{"formula": "tetragonal CoFe₄Ga", "sg": "P4/mmm, tetragonal", "xc": "DFT-HSE06", "DOS within ~0.4 eV of EF [states/eV per atom]": 0.318, "near-EF spin polarization [%]": -30.87, "max. atomic spin moment ms [Bohr magnetons]": 3.265}
{"formula": "MgTi2O4", "sg": "Fd-3m", "case": "+1% uniaxial strain along [001]", "xc": "DFT (LDA)", "DOS within ~0.4 eV of EF [states/eV per atom]": 0.584}
{"formula": "monoclinic AgAuIn₂Zr₈", "sg": "C2/m, monoclinic", "case": "+3% biaxial strain parallel to (001), zero out-of-plane strain", "xc": "DFT-PBEsol", "DOS within ~0.4 eV of EF [states/eV per atom]": 0.979, "average of the two in-plane principal stresses (tension taken as positive) [GPa]": 5.606}
{"formula": "rhombohedral KTe₂Zr", "sg": "R3m, rhombohedral", "xc": "DFT-HSE06", "DOS within ~0.4 eV of EF [states/eV per atom]": 0.439}
{"formula": "Au2GeTe3", "sg": "Cmc21", "xc": "rVV10", "DOS within ~0.4 eV of EF [states/eV per atom]": 0.456}
{"formula": "tetragonal AgLiPd₆Pt₄", "sg": "I4/mmm, tetragonal", "xc": "r2SCAN+rVV10", "DOS within ~0.4 eV of EF [states/eV per atom]": 1.193}
{"formula": "tetragonal OPd₄S₃", "sg": "I4̄2m, tetragonal", "xc": "DFT-r2SCAN", "DOS within ~0.4 eV of EF [states/eV per atom]": 0.250, "modulus of rigidity (Hill average) [GPa]": 22.95, "E_Hill [GPa]": 64.76, "highest zone-center phonon frequency of the computed cell [1/cm]": 447.1, "PdO–PdS mixing energy (P42/mmc endmembers as reference) [meV per atom]": 38.35, "VRH Poisson's ratio": 0.411}
{"formula": "Sr2CoIrIn4", "sg": "Amm2", "xc": "DFT-PBEsol", "DOS within ~0.4 eV of EF [states/eV per atom]": 0.716, "modulus of rigidity (Hill average) [GPa]": 28.97, "E_Hill [GPa]": 74.49, "highest zone-center phonon frequency of the computed cell [1/cm]": 174.8, "SrIrIn₂–SrCoIn₂ mixing energy (Cmcm endmembers as reference) [meV per atom]": 4.788, "VRH Poisson's ratio": 0.286}
{"formula": "trigonal C₆Si₅Ta", "sg": "P3m1, trigonal", "xc": "r2SCAN+D3(BJ)-ATM", "DOS within ~0.4 eV of EF [states/eV per atom]": 0.155}
{"formula": "monoclinic MoNbS₄", "sg": "Pm, monoclinic", "xc": "LDA (VWN)", "DOS within ~0.4 eV of EF [states/eV per atom]": 0.539}
{"formula": "cubic S₈SiV₄", "sg": "F4̄3m, cubic", "case": "using the V₄SiSe₈ cell parameters", "xc": "DFT-r2SCAN", "DOS within ~0.4 eV of EF [states/eV per atom]": 0.343, "near-EF spin polarization [%]": -60.70, "max. atomic spin moment ms [Bohr magnetons]": 1.012}
{"formula": "hexagonal Ni₆Si₄Ta", "sg": "P6̄m2, hexagonal", "xc": "DFT-HSE06", "DOS within ~0.4 eV of EF [states/eV per atom]": 0.296}